DFT results

* monoclinic AgBa4Ge (C2/c, no. 15): PBEsol near-Fermi-level density of states (DOS, window half-width ≈ 0.4 eV) 1.018 states/eV per atom
* monoclinic Zn7Ir5Sr (C2, no. 5): OFR2 near-Fermi-level density of states (DOS, window half-width ≈ 0.4 eV) 0.567 states/eV per atom
* In8N5As3 (P3m1), neutral N vacancy (site 1 of 5), 48-atom cell: r2SCAN+SOC near-Fermi-level density of states (DOS, window half-width ≈ 0.4 eV) 0.138 states/eV per atom
* rhombohedral Al2Zn13 (R-3m, no. 166), neutral antisite Al on the Zn sublattice (9-fold site), cell size N_atoms = 30: HSE06 near-Fermi-level density of states (DOS, window half-width ≈ 0.4 eV) 0.224 states/eV per atom
* orthorhombic SnPd2Sr5 (Fmmm, no. 69): r2SCAN+D3(BJ)-ATM near-Fermi-level density of states (DOS, window half-width ≈ 0.4 eV) 0.563 states/eV per atom
* NbWMoSe6 (Cm), N substituting for Se (site 3 of 6), 1 in 18: r2SCAN+D3(BJ) near-Fermi-level density of states (DOS, window half-width ≈ 0.4 eV) 0.379 states/eV per atom
* tetragonal Sn2GaSb (I-42d, no. 122), In substituting for Ga, substituted fraction x = 1/8: PBEsol near-Fermi-level density of states (DOS, window half-width ≈ 0.4 eV) 0.116 states/eV per atom
* tetragonal GaZr4Sb (P4/mcc, no. 124), Zn substituting for Ga, substituted fraction x = 1/4: PBEsol near-Fermi-level density of states (DOS, window half-width ≈ 0.4 eV) 0.730 states/eV per atom
* Pd4CuGaAs (P4/mmm), neutral He interstitial, 28-atom cell: EV93 near-Fermi-level density of states (DOS, window half-width ≈ 0.4 eV) 0.402 states/eV per atom
* orthorhombic PtTaSi (Pnma, no. 62): optPBE-vdW near-Fermi-level density of states (DOS, window half-width ≈ 0.4 eV) 0.517 states/eV per atom
* trigonal Mo4W2Ta3 (P-3m1, no. 164), Ti substituting for Ta (14-fold site), substituted fraction x = 1/12: GAM near-Fermi-level density of states (DOS, window half-width ≈ 0.4 eV) 0.602 states/eV per atom
* trigonal ZnCu2Y3Mg3 (P31m, no. 157), Pd substituting for Cu, substituted fraction x = 1/6: vdW-DF3-opt1 near-Fermi-level density of states (DOS, window half-width ≈ 0.4 eV) 0.767 states/eV per atom
* D019 Co3Mo (P63/mmc, no. 194), Hf substituting for Mo, substituted fraction x = 1/6: r2SCAN near-Fermi-level density of states (DOS, window half-width ≈ 0.4 eV) 0.679 states/eV per atom, spin polarization ratio near the Fermi energy -6.60 %, net spin magnetic moment per cell 9.116 μ_B, maximum local spin moment 0.758 μ_B
* cubic Bi2Ni3Se2 (I213, no. 199), Te substituting for Se, substituted fraction x = 1/8: OFR2 near-Fermi-level density of states (DOS, window half-width ≈ 0.4 eV) 0.369 states/eV per atom
* La2Mn3RhP4 (P-4m2), Cu substituting for Mn (site 3 of 3), 1 in 9: WC (remark: doubtful: the cells may be in different spin or electronic states, so their differences needn't come from the stated change) near-Fermi-level density of states (DOS, window half-width ≈ 0.4 eV) 0.799 states/eV per atom, net spin magnetic moment per cell 16.8 μ_B
* Pt6AuIn (P4/mmm), Ga substituting for Pt (next to 4 Au and 8 Pt), 1 in 24: SOGGA near-Fermi-level density of states (DOS, window half-width ≈ 0.4 eV) 0.822 states/eV per atom
* Cu3SbS4 (Pmn21), Nb substituting for Sb, 1 in 4: optB88-vdW near-Fermi-level density of states (DOS, window half-width ≈ 0.4 eV) 0.250 states/eV per atom
* Sr3Al2Si2 (C2/m), Sn substituting for Al, 1 in 10: r2SCAN near-Fermi-level density of states (DOS, window half-width ≈ 0.4 eV) 0.304 states/eV per atom
* tetragonal SnTaTi2 (P42/mmc, no. 131): vdW-DF2 near-Fermi-level density of states (DOS, window half-width ≈ 0.4 eV) 1.435 states/eV per atom
* Sr2CaLaIr (P4/mmm), neutral Sr vacancy, 30-atom cell: HSE06 near-Fermi-level density of states (DOS, window half-width ≈ 0.4 eV) 0.711 states/eV per atom
* Au6Si (R-3): v2-sregTM near-Fermi-level density of states (DOS, window half-width ≈ 0.4 eV) 0.282 states/eV per atom
* monoclinic Sc6Ge2PS3 (C2/m, no. 12), neutral Ge-site vacancy, cell size N_atoms = 36: PBEsol near-Fermi-level density of states (DOS, window half-width ≈ 0.4 eV) 0.339 states/eV per atom
* orthorhombic NiLu2BaO5 (Immm, no. 71): PBEsol+SOC near-Fermi-level density of states (DOS, window half-width ≈ 0.4 eV) 0.260 states/eV per atom, maximum local spin moment 1.075 μ_B, maximum absolute local orbital moment 0.090 μ_B
* cubic Ni2MgSb (Fm-3m, no. 225), Ge substituting for Sb, substituted fraction x = 1/8: PBEsol near-Fermi-level density of states (DOS, window half-width ≈ 0.4 eV) 0.462 states/eV per atom
* trigonal Ti2TaC2Si (P-3m1, no. 164), neutral N in an interstitial position, cell size N_atoms = 48: EV93 near-Fermi-level density of states (DOS, window half-width ≈ 0.4 eV) 0.279 states/eV per atom
* low-temperature orthorhombic CuLa2O4, Al substituting for Cu, substituted fraction x = 1/4: SOGGA11 near-Fermi-level density of states (DOS, window half-width ≈ 0.4 eV) 0.100 states/eV per atom
* cubic AlNiCoFe (F-43m, no. 216), Mn substituting for Co, substituted fraction x = 1/8: HSE06 near-Fermi-level density of states (DOS, window half-width ≈ 0.4 eV) 0.168 states/eV per atom, spin polarization ratio near the Fermi energy 33.13 %, maximum local spin moment 3.400 μ_B
* tetragonal Ba8Sb5Te (I-4, no. 82), neutral Sb-site vacancy (site 2 of 2), cell size N_atoms = 28: PBEsol (remark: doubtful: the average over energy may be far from the value at the Fermi level itself, and can even change the other way) near-Fermi-level density of states (DOS, window half-width ≈ 0.4 eV) 0.132 states/eV per atom
* Ni3Si (P63/mmc): r2SCAN near-Fermi-level density of states (DOS, window half-width ≈ 0.4 eV) 0.761 states/eV per atom
* Zr2Ta3Ge4 (P21/c), Sc substituting for Ta (14-fold site), 1 in 12: SOGGA near-Fermi-level density of states (DOS, window half-width ≈ 0.4 eV) 0.325 states/eV per atom
* HfNbN2 (Pbcm), neutral Nb-on-Hf antisite, 32-atom cell: HSE06 near-Fermi-level density of states (DOS, window half-width ≈ 0.4 eV) 0.241 states/eV per atom
* triclinic NbTa2Hf3C6 (P-1, no. 2), P substituting for C (next to 3 Hf, 2 Nb and 1 Ta), substituted fraction x = 1/12: PBEsol near-Fermi-level density of states (DOS, window half-width ≈ 0.4 eV) 0.296 states/eV per atom